| compound | symmetry | method | result |
|---|---|---|---|
| YSbO₄ | I4₁/a | r²SCAN | elastic stiffness C11 268 GPa; elastic stiffness C12 128 GPa; elastic stiffness C13 74.8 GPa; elastic stiffness C33 218 GPa; elastic stiffness C44 35.5 GPa; elastic stiffness C66 27.5 GPa |
| Sr₂Cu₄AsP₃ | P-4m2 | r²SCAN | elastic stiffness C11 133 GPa; elastic stiffness C12 65.1 GPa; elastic stiffness C13 70.8 GPa; elastic stiffness C33 142 GPa; elastic stiffness C44 63.0 GPa; elastic stiffness C66 37.9 GPa |
| intermetallic MoRh₂Pt₄ | C2/m | r²SCAN | elastic stiffness C44 152 GPa; elastic stiffness C55 104 GPa; elastic stiffness C66 157 GPa; elastic stiffness C15 -16.0 GPa; elastic stiffness C25 0.6 GPa; elastic stiffness C35 22.3 GPa |
| CaLa₂Cr₂Ti₂O₁₂ | C2 | r2SCAN+U | elastic stiffness C44 92.5 GPa; elastic stiffness C55 106 GPa; elastic stiffness C66 92.6 GPa; elastic stiffness C15 -5.8 GPa; elastic stiffness C25 -1.6 GPa; elastic stiffness C35 4.6 GPa |
| CuTeSe₃ | P-1 | r2SCAN+rVV10 | elastic stiffness C44 13.3 GPa; elastic stiffness C55 11.5 GPa; elastic stiffness C66 16.2 GPa; elastic stiffness C14 10.0 GPa; elastic stiffness C15 1.0 GPa; elastic stiffness C16 0.3 GPa |
| CaNF | C2/m | r²SCAN | elastic stiffness C44 23.5 GPa; elastic stiffness C55 45.8 GPa; elastic stiffness C66 38.9 GPa; elastic stiffness C15 3.1 GPa; elastic stiffness C25 1.7 GPa; elastic stiffness C35 3.5 GPa |
| intermetallic ScRhZn₂ | Pmmn | r²SCAN | elastic stiffness C11 217 GPa; elastic stiffness C12 106 GPa; elastic stiffness C13 73.7 GPa; elastic stiffness C22 169 GPa; elastic stiffness C23 98.9 GPa; elastic stiffness C33 183 GPa |
| VRh6Sn | P4/mmm | r²SCAN | elastic stiffness C11 371 GPa; elastic stiffness C12 192 GPa; elastic stiffness C13 183 GPa; elastic stiffness C33 353 GPa; elastic stiffness C44 139 GPa; elastic stiffness C66 170 GPa |
| Ti₅ZnSb₃ (titanium zinc antimonide) | P6₃/mcm | r²SCAN | elastic stiffness C11 238 GPa; elastic stiffness C12 81.8 GPa; elastic stiffness C13 58.1 GPa; elastic stiffness C33 257 GPa; elastic stiffness C44 71.6 GPa |
| intermetallic La₇Ir₄Pd | Cm | r²SCAN | elastic stiffness C46 1.1 GPa |
| Li₄Ca(BO₃)₂ | Pnnm | r²SCAN | elastic stiffness C44 28.1 GPa; elastic stiffness C55 33.5 GPa; elastic stiffness C66 65.0 GPa |
| C7H14N4O5S | P1 | r2SCAN+rVV10 | elastic stiffness C24 3.4 GPa; elastic stiffness C25 1.6 GPa; elastic stiffness C26 11.5 GPa; elastic stiffness C34 -0.2 GPa; elastic stiffness C35 4.0 GPa; elastic stiffness C36 1.4 GPa |
| Zn₄MnS₅ (zinc manganese sulfide) | Cm | r²SCAN | elastic stiffness C11 131 GPa; elastic stiffness C12 40.9 GPa; elastic stiffness C13 52.7 GPa; elastic stiffness C22 124 GPa; elastic stiffness C23 56.9 GPa; elastic stiffness C33 116 GPa |
| La₂WCrC₃ (lanthanum tungsten chromium carbide) | Cm | r²SCAN | elastic stiffness C11 218 GPa; elastic stiffness C12 90.4 GPa; elastic stiffness C13 77.2 GPa; elastic stiffness C22 185 GPa; elastic stiffness C23 36.1 GPa; elastic stiffness C33 248 GPa |
| ScZnSb₂ (scandium zinc antimonide) | Cm | r²SCAN | elastic stiffness C44 36.7 GPa; elastic stiffness C55 29.1 GPa; elastic stiffness C66 11.9 GPa; elastic stiffness C15 -9.7 GPa; elastic stiffness C25 5.3 GPa; elastic stiffness C35 -0.7 GPa |
| La₂AgN (lanthanum silver nitride) | Cmcm | r²SCAN | elastic stiffness C11 104 GPa; elastic stiffness C12 48.4 GPa; elastic stiffness C13 52.2 GPa; elastic stiffness C22 112 GPa; elastic stiffness C23 52.1 GPa; elastic stiffness C33 135 GPa |
| Mg2InSb2 | P-3m1 | r2SCAN+rVV10 | elastic stiffness C11 58.5 GPa; elastic stiffness C12 49.6 GPa; elastic stiffness C13 23.8 GPa; elastic stiffness C33 70.4 GPa; elastic stiffness C44 20.9 GPa; elastic stiffness C14 -4.3 GPa |
| Y4RhGa | C2/c | r²SCAN | elastic stiffness C11 103 GPa; elastic stiffness C12 32.2 GPa; elastic stiffness C13 28.8 GPa; elastic stiffness C22 90.8 GPa; elastic stiffness C23 27.7 GPa; elastic stiffness C33 107 GPa |
| YMg3Ni8 | R3m | r²SCAN | elastic stiffness C11 225 GPa; elastic stiffness C12 95.2 GPa; elastic stiffness C13 87.7 GPa; elastic stiffness C33 225 GPa; elastic stiffness C44 58.9 GPa; elastic stiffness C14 -10.8 GPa |
| intermetallic ZnGa₄Al₁₅ | P4/mmm | r²SCAN | elastic stiffness C11 119 GPa; elastic stiffness C12 60.9 GPa; elastic stiffness C13 68.5 GPa; elastic stiffness C33 119 GPa; elastic stiffness C44 29.1 GPa; elastic stiffness C66 29.9 GPa |
| FeZn6 | Fm-3m | r²SCAN | elastic stiffness C11 126 GPa; elastic stiffness C12 79.7 GPa; elastic stiffness C44 64.6 GPa |
| intermetallic Sc₆Co₅Cu | Immm | r²SCAN | elastic stiffness C11 173 GPa; elastic stiffness C12 53.8 GPa; elastic stiffness C13 57.8 GPa; elastic stiffness C22 181 GPa; elastic stiffness C23 54.6 GPa; elastic stiffness C33 174 GPa |
| NaNp₂F₉ (sodium neptunium fluoride) | Pnma | r²SCAN | elastic stiffness C11 205 GPa; elastic stiffness C12 26.9 GPa; elastic stiffness C13 63.1 GPa; elastic stiffness C22 110 GPa; elastic stiffness C23 46.2 GPa; elastic stiffness C33 152 GPa |
| Ti | Cmcm | r²SCAN | elastic stiffness C11 230 GPa; elastic stiffness C12 67.6 GPa; elastic stiffness C13 83.1 GPa; elastic stiffness C22 135 GPa; elastic stiffness C23 64.6 GPa; elastic stiffness C33 146 GPa |